DFT results

Task: estimate the LAK on r2SCAN geometries result for a Ga atom (with a share of the trapped electrons; neighbours O at 1.94, 2.01 and 2.02 Å; nearest metal Zn at 2.72 Å; 1.62 Å from the defect) at an O vacancy (charge 0; the missing O was bonded to 1 Ga and 3 Zn; nearest metals Ga at 1.6 Å, Zn at 1.8 Å, Zn at 2.5 Å, Zn at 2.7 Å and Ga at 3.6 Å) in amorphous Ga-Zn-O with Ga:Zn = 1:1 (remark: such values missed their lab check; a learned potential made the glass).
Answer: quadrupole coupling C_Q of ⁷¹Ga -22.9 MHz and field-gradient asymmetry η 0.34

Q: What does LAK on r2SCAN geometries give for an O atom (bonded to 2 In and 1 Zn; to 3 In and 1 Zn without the defect; 2.40 Å from the defect) at an O vacancy holding one H (charge -1; as H on metal; the missing O was bonded to 3 In and 1 Ga; nearest metals Ga at 1.6 Å, In at 2.2 Å, In at 2.4 Å, In at 2.5 Å and Ga at 3.4 Å) in amorphous In-Ga-Zn oxide (In:Ga:Zn = 2:1:2) (remark: such values missed their lab check; a learned potential made the glass; it may ionize in a larger cell; metals trap two of the electrons, and in HSE06 such forms are almost never as stable as charge +1; includes a lasting rearrangement of the glass)?
A: The quadrupole coupling C_Q of ¹⁷O is 4.59 MHz.